{"formula": "monoclinic HZO(0 0 1) slab", "sg": "P21, no. 4", "case": "10.4 Å film", "xc": "WC", "electron affinity [eV]": 0.86}
{"formula": "rhombohedral Sc2F3Br3", "sg": "R3, no. 146", "case": "two-dimensional (2D) nanosheet, 5 layers", "xc": "PBE0+D3(BJ)", "remark": "doubtful: the step to a band edge, which was taken from another method's bands, may not hold here", "electron affinity [eV]": 2.04}
{"formula": "InGaAlAs3", "sg": "P3m1", "case": "(11-20) surface, 8.2 Å film", "xc": "GGA-PBEsol", "electron affinity [eV]": 4.07}
{"formula": "Ga2AlNP2", "case": "slab cut parallel to the (010) plane, about 7 Å thick (on the ordered crystal's own axes)", "xc": "GGA-PBE", "electron affinity [eV]": 3.79}
{"formula": "CuCl", "sg": "P42/ncm", "case": "sheet, 4 layers", "xc": "optB88-vdW", "electron affinity [eV]": 3.84}
{"formula": "GeBiSbTe4", "case": "neutral Te-site vacancy (VTe) (next to 3 Bi and 3 Ge) in a sheet, 28-atom cell", "xc": "GGA-PBEsol", "remark": "doubtful", "electron affinity [eV]": 4.38}
{"formula": "WMoTe4", "sg": "Pmma", "case": "sheet, 2 layers", "xc": "r2SCAN+rVV10", "electron affinity [eV]": 3.83}
{"formula": "GaInO3", "sg": "R-3", "case": "(0001) surface, 9.4 Å film", "xc": "PBE+D4", "electron affinity [eV]": 4.41}
{"formula": "trigonal WSSe", "sg": "P-3m1, no. 164", "case": "two-dimensional (2D) nanosheet, 2 layers", "xc": "PW91", "electron affinity [eV]": 4.14}
{"formula": "2H-tin disulfide", "sg": "P-3m1, no. 164", "case": "two-dimensional (2D) nanosheet, 1 layer", "xc": "HSE06@PBE", "electron affinity [eV]": 4.95, "expt.": "SnS2 (P-3m1): electron affinity 4.2 eV"}
{"formula": "orthorhombic zirconium germanate(0 1 0) slab", "sg": "Cmmm, no. 65", "case": "6.8 Å film", "xc": "HSE06@PBE", "electron affinity [eV]": 5.25}
{"formula": "monoclinic InGa3Se4", "sg": "P21/m, no. 11", "case": "two-dimensional (2D) nanosheet, 2 layers", "xc": "r2SCAN+D3(BJ)", "electron affinity [eV]": 4.03}